Simulation summary

Compound & Symmetry & System & Theory & Remark & Cleavage energy E_cl [J m⁻²] \\
\hline
Sb6S4Te5 & Cm & isolated sheet, 2L & PET-MAD-S 1.6+D3(BJ) (machine-learned potential) & - & 0.35 \\
InS & R-3m & isolated sheet, 3L & HSE06+D3 & - & 0.20 \\
CoC4N2H4Cl2 & Cmmm & isolated sheet, 2L & r2SCAN+rVV10 & doubtful & 0.30 \\
ordered GaTe0.5Se0.5 & P3m1 & isolated sheet, 3L & PBEsol+D3(BJ) & - & 0.52 \\
SrTl2O2 & R-3m & sheet, 2 layers & rVV10 & - & 0.45 \\
Hf2SnSSe5 & Cm & isolated sheet, layer number N = 1 & rVV10 & - & 0.36 \\
UO2F2 & R-3m & isolated sheet, 3L & rVV10 & - & 0.26 \\
CuSe2Cl & P21/c & isolated sheet, 2L & r2SCAN+D3(BJ)-ATM & - & 0.28 \\
Pb3CdSSe3 & Imm2 & isolated sheet, 2L & rVV10 & - & 0.52 \\
Pd3V2S8 & P-3m1 & isolated sheet, 3L & r2SCAN+D3(BJ)-ATM & - & 0.41 \\
ordered GaTe0.5S0.5 & C2/m & isolated sheet, 2L & r2SCAN+D3(BJ) & - & 0.24 \\
Ti2PdS6 & P-1 & isolated sheet, layer number N = 1 & rVV10 & - & 0.44 \\
Li2UBr6 & P-31c & isolated sheet, layer number N = 1 & r2SCAN+D3(BJ) & not the ground state; doubtful: the reference from which the result counts may be unsound & 0.15 \\
TiSbSe4 & C2/m & isolated sheet, layer number N = 1 & rVV10 & - & 0.40 \\
Ga2Te5 & Cmc21 & isolated sheet, 2L & SevenNet-l3i5+D3(BJ) (machine-learned potential) & - & 0.36 \\
WMoS2Se2 & C2/m & isolated sheet, layer number N = 1 & HSE06+D3 & - & 0.31 \\